First-principles data

Ni3Sb in Pmmn, (100) surface, 6.4 Å film by MACE-MPA-0 (machine-learned potential) -> γ_surf 1.3 J/m^2
Sc3AlN4 in Pm-3m by DFT-PBE -> mass density 4.144 g/cm³, mean nearest-neighbor separation 2.218 Å, lattice constant a 4.436 Å, Sc–neighbour distance averaged over the 6 closest atoms 2.218 Å, Al–neighbour distance averaged over the 6 closest atoms 2.218 Å
wurtzite MgTe, neutral tellurium vacancy (VTe), 36-atom supercell by AM05 -> calculated width of the largest electronic gap close to EF 1.610 eV, calculated ε(lowest unoccupied) − ε(highest occupied) 1.610 eV [lab value: undoped MgTe (β, wurtzite, P63mc): band gap 3.49 eV (direct)]
orthorhombic intermetallic Ag2CuSn in Pmn2_1, (100) surface plane, film thickness 9.2 Å by DFT (r2SCAN) -> density of states within about 0.2 eV of the Fermi energy 0.239 states/eV per atom